r2SCAN + SOC gives pyrite-type PbO2 (remark: The undoped crystal's own electrons and holes change the coefficient by 10 μV/K or more up to 10²¹ per cm³ at 300 K, up to 10²¹ at 600 K and up to 10²¹ at 900 K, and the second set's often at heavier doping and lower temperature too. Those values, of which some even have their sign reversed, hang on the overlap, and on giving electrons and holes the same relaxation time. r2SCAN can close a real gap. HSE06 gives these bands no gap) an undoped conductivity σ divided by scattering time τ at room temperature of 5.1 ×10¹⁸ per Ω m s, an undoped conductivity σ divided by scattering time τ at 600 K of 10 ×10¹⁸ per Ω m s and an undoped conductivity σ divided by scattering time τ at 900 K of 16 ×10¹⁸ per Ω m s.